Computed values

At the r2SCAN meta-GGA level, interstitial He in C54 TiSi2 (space group Fddd) (in the lowest form on its migration path) (remark: a rival form or path lies close; not checked against measurements) shows a V_rel of 11.3 Å³.
At the r2SCAN meta-GGA level, a chlorine interstitial defect in W (space group Im-3m) (most stable site, Cl next to 4 W) (remark: rough, from a coarse k-mesh) shows a V_rel of 19.5 Å³.
At the DD-r²SCAN level, a hydrogen interstitial defect in ZB GaAs (in its lowest form at each charge) shows a relaxation volume (charge state +1, electron reservoir at the VBM) of 12.9 Å³, a relaxation volume (charge state +1, electron reservoir at the CBM) of 31.1 Å³, a dΔE_f/dε for (001) in-plane biaxial strain (positive in tension), q = +1, εF = 0 at the VBM of -69 meV/%, a lowest slope of formation energy vs. tensile strain among defect orientations, uniaxial stress along [110], charge +1, Fermi level at the valence band maximum of -47 meV/% and a maximum strain derivative of the defect formation energy over orientations, uniaxial tension along [110], charge state +1, Fermi level at the VBM of -21 meV/%.
According to r2SCAN meta-GGA, boron at the magnesium position in periclase (MgO) (in its lowest form at each charge) (remark: not checked against measurements) has a relaxation volume (charge state -1, electron reservoir at the VBM) of 10.5 Å³, a relaxation volume (charge state -1, electron reservoir at the CBM) of 0.7 Å³, a minimum dE_f/dε over defect orientations for biaxial tensile strain in the (001) plane, q = -1, EF at the VBM of -252 meV/%, an upper bound over defect orientations of the formation energy change per unit tensile biaxial strain in the (001) plane, charge -1, Fermi level at VBM of -102 meV/%, a lowest slope of formation energy vs. tensile strain among defect orientations, uniaxial stress along [110], charge -1, Fermi level at the valence band maximum of -120 meV/% and a maximum strain derivative of the defect formation energy over orientations, uniaxial tension along [110], charge state -1, Fermi level at the VBM of -49 meV/%.
According to RPBE, Cu on Ir's site in fcc Ir (space group Fm-3m) (remark: the same calculation in PBEsol missed its lab check) has a V_rel of -1.6 Å³, a dE_f/dε for biaxial strain in the (111) plane, tension positive of 50 meV/% and a ∂E_form/∂ε for [100] uniaxial loading with free lateral relaxation, tensile strain positive of 15 meV/%.
At the r2SCAN meta-GGA level, interstitial N in Ru2Si (space group Pnma) shows a relaxation volume in a 192-site supercell of 7.9 Å³, a separation between the defect atom and its nearest Si neighbour of 1.72 Å and a Bader charge of the N defect atom of -1.55 e.
According to HSE06 hybrid DFT, N on Al's site in wurtzite AlN (space group P63mc) (in its lowest form at each charge) (remark: not checked against measurements) has a relaxation volume in charge state 0 of -6.1 Å³, a slope of the defect formation energy versus biaxial strain in the (001) plane (tensile positive) for charge state 0 of 61 meV/%, a lowest slope of formation energy vs. tensile strain among defect orientations, uniaxial stress along [100], charge 0 of -27 meV/% and a strain derivative of the defect formation energy for uniaxial stress along [100] (tensile strain positive), charge state 0, maximum over defect orientations of 119 meV/%.
At the HSE06 hybrid DFT level, a vacancy of C next to a vacancy of C in 4H-SiC (space group P63mc) (in its lowest form at each charge) (remark: not checked against measurements) shows a relaxation volume (charge state +2, electron reservoir at the VBM) of -2.1 Å³, a relaxation volume (charge state +2, electron reservoir at the CBM) of -1.4 Å³, a dΔE_f/dε for (001) in-plane biaxial strain (positive in tension), q = +2, εF = 0 at the VBM of 239 meV/%, a lowest slope of formation energy vs. tensile strain among defect orientations, uniaxial stress along [100], charge +2, Fermi level at the valence band maximum of 40 meV/% and a maximum strain derivative of the defect formation energy over orientations, uniaxial tension along [100], charge state +2, Fermi level at the VBM of 121 meV/%.
According to DD-r²SCAN, aluminum at the zirconium position adjacent to nitrogen at the oxygen position in ordered Hf0.5Zr0.5O2 (space group Pc) (an ordered alloy, in its lowest form at each charge) (remark: not checked against measurements) has a relaxation volume (charge state +1, electron reservoir at the VBM) of 0.9 Å³ and a relaxation volume (charge state +1, electron reservoir at the CBM) of 3.1 Å³.
At the r2SCAN meta-GGA level, Ti on Si's site in RhSi (space group Pnma) shows a relaxation volume in a 192-site supercell of 5.0 Å³, a separation between the defect atom and its nearest Rh neighbour of 2.44 Å, an off-center displacement of the Ti defect atom of 0.08 Å and a Bader charge of the Ti defect atom of 1.51 e.
According to r2SCAN meta-GGA, arsenic at the nitrogen position adjacent to arsenic at the nitrogen position in wurtzite GaN (in its lowest form at each charge) (remark: not checked against measurements) has a relaxation volume in charge state 0 of 34.6 Å³, a slope of the defect formation energy versus biaxial strain in the (001) plane (tensile positive) for charge state 0 of -621 meV/%, a lowest slope of formation energy vs. tensile strain among defect orientations, uniaxial stress along [100], charge 0 of -213 meV/% and a strain derivative of the defect formation energy for uniaxial stress along [100] (tensile strain positive), charge state 0, maximum over defect orientations of -203 meV/%.
According to r2SCAN meta-GGA, arsenic at the indium position in ZB InP (in its lowest form at each charge) has a relaxation volume in charge state 0 of 0.7 Å³, a slope of the defect formation energy versus biaxial strain in the (001) plane (tensile positive) for charge state 0 of -3 meV/% and a strain coefficient of the formation energy for uniaxial stress along [110], tension positive, charge state q = 0 of -1 meV/%.
According to DD-r²SCAN, a missing oxygen atom in Si2N2O (space group Cmc21) (in its lowest form at each charge) (remark: not checked against measurements) has a relaxation volume (charge state -1, electron reservoir at the VBM) of -5.3 Å³ and a relaxation volume (charge state -1, electron reservoir at the CBM) of -15.4 Å³.
According to r2SCAN meta-GGA, a substitutional selenium dopant in C (space group Fd-3m) (in its lowest form at each charge) has a relaxation volume (charge state +2, electron reservoir at the VBM) of 11.6 Å³, a relaxation volume (charge state +2, electron reservoir at the CBM) of 13.3 Å³, a dΔE_f/dε for (001) in-plane biaxial strain (positive in tension), q = +2, εF = 0 at the VBM of -585 meV/% and a slope of defect formation energy vs. tensile strain, uniaxial stress along [110], charge +2, Fermi level at the valence band edge of -289 meV/%.
According to HSE06 hybrid DFT, selenium at the silicon position in zinc-blende Si0.5Ge0.5 (space group F-43m) (an ordered alloy, in its lowest form at each charge) (remark: not checked against measurements) has a relaxation volume in charge state 0 of 9.1 Å³, a slope of the defect formation energy versus biaxial strain in the (001) plane (tensile positive) for charge state 0 of -62 meV/% and a strain coefficient of the formation energy for uniaxial stress along [110], tension positive, charge state q = 0 of -30 meV/%.
According to RPBE, Zn on Co's site next to a vacancy of Co in hcp Co (space group P63/mmc) (in the lowest form on its migration path) (remark: a rival form or path lies close; this method missed its lab check) has a V_rel of -0.6 Å³.